DFT results

Al5P2SbAs2 [C2] by r²SCAN (remark: doubtful) -> mean electron effective mass 0.32 electron masses
MgZn4Se2Te3 [R3m] by r²SCAN -> mean electron effective mass 0.14 electron masses
ScGaAl2N4 [P2/m] by AK13 (remark: doubtful) -> mean electron effective mass 0.34 electron masses
MgLaNS [R3m] by WC -> mean electron effective mass 0.65 electron masses
K2NaInBr4 [P2/m] by GGA-PBEsol -> mean electron effective mass 0.55 electron masses
CsLuSeTe [R3m] by GGA-PBEsol -> mean electron effective mass 0.41 electron masses
Sb3AsNb4O16 [P1] by r²SCAN (remark: doubtful) -> mean electron effective mass 1.96 electron masses
HgZnS2 [Pna21] by GGA-PBEsol -> mean electron effective mass 0.08 electron masses
Mg3Zn3SSe2Te3 [Pm] by r²SCAN -> mean electron effective mass 0.18 electron masses
Cs2PtP2 [Cmcm] by GGA-PBEsol -> mean electron effective mass 0.61 electron masses
BSiSbN4 [R3] by GGA-PBEsol -> mean electron effective mass 0.67 electron masses
BaAl2S4 (barium aluminum sulfide) [I422] by optB88-vdW -> mean electron effective mass 0.45 electron masses
CsZnP [P-6m2] by LAK -> mean electron effective mass 0.24 electron masses
AgZn2AlO4 [I-42m] by r²SCAN+D4 -> mean electron effective mass 0.27 electron masses
Na2InGaSe4 [I-42m] by r²SCAN+D3(BJ)-ATM+SOC -> mean electron effective mass 0.19 electron masses
MgAs2 [I4122] by mTASK -> mean electron effective mass 0.30 electron masses